DFT results

Formula & Symmetry & Theory & Interband ε$_2$ averaged over 800–2500 nm \\
\hline
Ga$_3$Sc$_5$ & P6$_3$/mcm, No. 193 & r2SCAN meta-GGA & 33 \\
Ca$_2$BaGe$_4$ & Immm, No. 71 & r2SCAN meta-GGA & 12 \\
Zr2PdPtCu2In2 & P-4m2 & r2SCAN meta-GGA & 25 \\
Sr2PdRhN2 & Pmmm & r2SCAN meta-GGA & 8.0 \\
Zn$_3$Au$_2$Ag$_3$ & Pmmm, No. 47 & r2SCAN meta-GGA & 21 \\
Ga$_2$In$_3$Sr$_3$ & Cmcm, No. 63 & r2SCAN meta-GGA & 23 \\
Zr$_2$ScAs$_2$ & P4/mbm, No. 127 & r2SCAN meta-GGA & 31 \\
Al$_2$Co & Fddd, No. 70 & r2SCAN meta-GGA & 33 \\
Y$_8$BTe$_4$S$_3$ & R$\bar{3}$m, No. 166 & r²SCAN+rVV10 & 13 \\
CuMoHf & P4/nmm, No. 129 & r2SCAN meta-GGA & 23 \\
ordered NiIn$_{0.5}$Ga$_{0.5}$ & P4/mmm, No. 123 & r2SCAN meta-GGA & 6.1 \\
Rh$_2$MgLa$_2$ & Immm, No. 71 & r2SCAN meta-GGA & 27 \\
Mn$_2$CrSbN & P4/mmm, No. 123 & r2SCAN meta-GGA & 22 \\
Y5ZnTe4 & I4/m & r²SCAN+rVV10 & 21 \\
Al$_2$Pt$_5$Y & I4/mmm, No. 139 & r2SCAN meta-GGA & 25 \\
IrPtTe$_4$ & P2/m, No. 10 & r²SCAN+rVV10 & 24 \\
BiIn$_2$Ag$_9$ & P4/mmm, No. 123 & r2SCAN meta-GGA & 43 \\
Al$_4$NiSc & Cmcm, No. 63 & r2SCAN meta-GGA & 38 \\
Pd$_2$Ni$_2$Fe$_3$ & Cmmm, No. 65 & r2SCAN meta-GGA & 34 \\
Ir$_2$PbO$_6$ & P$\bar{3}$1m, No. 162 & r2SCAN meta-GGA & 19 \\
Al$_3$Sc$_5$C$_4$ & P4/mbm, No. 127 & r2SCAN meta-GGA & 12 \\
AlAuPd$_4$ & Cmmm, No. 65 & r2SCAN meta-GGA & 37 \\
AlPtIrTi & I$\bar{4}$m2, No. 119 & r2SCAN meta-GGA & 31 \\
AgBaSb$_2$ & P4/nmm, No. 129 & r²SCAN+rVV10 & 13 \\